Within DFT (PBE), Hf₃CN₂ (I4/mmm, No. 139) is found to have a lowest zone-center optical phonon frequency (negative if imaginary) of 125.2 cm-1.
Within PET-MAD-S 1.6+D3(BJ) (machine-learned potential), ordered Ga₀.₅Al₀.₅Te (P3m1, No. 156) is found to have a lowest zone-center optical phonon frequency (negative if imaginary) of 12.24 cm-1.
PbCdSSe (R3m, No. 160) was studied in MACE-MPA-0+D3(BJ) (machine-learned potential), where its lowest zone-center optical phonon frequency (negative if imaginary) equals 61.79 cm-1.
SnGeSiN₄ (P2₁/m, No. 11) was studied in SevenNet-l3i5 (machine-learned potential), where its lowest zone-center optical phonon frequency (negative if imaginary) equals 76.68 cm-1.
ordered GaP₀.₂As₀.₈ (R3m, No. 160) was studied in DFT (PBEsol), where its lowest zone-center optical phonon frequency (negative if imaginary) equals 44.11 cm-1.
GaAlS3 (Cc) was studied in DFT (PBEsol), where its lowest zone-center optical phonon frequency (negative if imaginary) equals 73.36 cm-1, its average high-frequency dielectric constant equals 5.663 and its n_avg (long-wavelength limit, mean over directions) equals 2.380.
PdSeS (Pca21) was studied in PET-MAD-S 1.6 (machine-learned potential) (remark: doubtful: it relaxed to a cell whose proportions differ from the given one's by over 8%), where its lowest zone-center optical phonon frequency (negative if imaginary) equals 23.06 cm-1.
Within DFT (PBE), ordered InP₀.₅Sb₀.₅ (P3m1, No. 156) is found to have a lowest zone-center optical phonon frequency (negative if imaginary) of 35.32 cm-1.
Hf₃ZrCN (Amm2, No. 38) was studied in DFT (PBEsol), where its lowest zone-center optical phonon frequency (negative if imaginary) equals 49.80 cm-1.
TiWO₅ (Pmn2₁, No. 31) was studied in DFT (PBE), where its lowest zone-center optical phonon frequency (negative if imaginary) equals 23.60 cm-1.
Within DFT (PBE), CdInAlO₄ (R3m, No. 160) is found to have a lowest zone-center optical phonon frequency (negative if imaginary) of 68.62 cm-1.
PdNiGe₂ (Pmm2, No. 25) was studied in PET-OMat-S (machine-learned potential), where its lowest zone-center optical phonon frequency (negative if imaginary) equals 97.61 cm-1.
Within DFT (PBEsol), TaVRu₂ (P4/mmm, No. 123) is found to have a lowest zone-center optical phonon frequency (negative if imaginary) of 112.5 cm-1.
Within PET-OMat-S (machine-learned potential), GaAlPSb (R3m, No. 160) is found to have a lowest zone-center optical phonon frequency (negative if imaginary) of 56.06 cm-1.
MnFeCoNi (Pmm2) was studied in PET-OMat-S (machine-learned potential), where its lowest zone-center optical phonon frequency (negative if imaginary) equals 161.7 cm-1.
K₂Pb₂Si₂O₇ (P-3, No. 147) was studied in DFT (PBE), where its lowest zone-center optical phonon frequency (negative if imaginary) equals 48.20 cm-1.
In₃PAsSb (Cm, No. 8) was studied in PET-MAD-S 1.6 (machine-learned potential), where its lowest zone-center optical phonon frequency (negative if imaginary) equals 48.82 cm-1.
Within DFT (PBEsol), W₆C₅ (C2/m, No. 12) is found to have a lowest zone-center optical phonon frequency (negative if imaginary) of 101.6 cm-1.
PdNiSi₂ (Pmn2₁, No. 31) was studied in DFT (PBE), where its lowest zone-center optical phonon frequency (negative if imaginary) equals 102.8 cm-1.
Within DFT (PBEsol), Pb₆S₅Se (P-3m1, No. 164) is found to have a lowest zone-center optical phonon frequency (negative if imaginary) of 30.08 cm-1.
SnGeBi4Se8 (Cm) was studied in MACE-MPA-0+D3(BJ) (machine-learned potential), where its lowest zone-center optical phonon frequency (negative if imaginary) equals 35.75 cm-1.
CoPtNi (Imm2, No. 44) was studied in PET-OMat-S (machine-learned potential), where its lowest zone-center optical phonon frequency (negative if imaginary) equals 135.6 cm-1.
TiReFeCo (P4mm, No. 99) was studied in DFT (LDA), where its lowest zone-center optical phonon frequency (negative if imaginary) equals 155.8 cm-1.
Within DFT (PBE), AgBiO2 (Pmc21) (remark: doubtful) is found to have a lowest zone-center optical phonon frequency (negative if imaginary) of -77.51 cm-1, an average high-frequency dielectric constant of 8.293 and a n_avg (long-wavelength limit, mean over directions) of 2.880.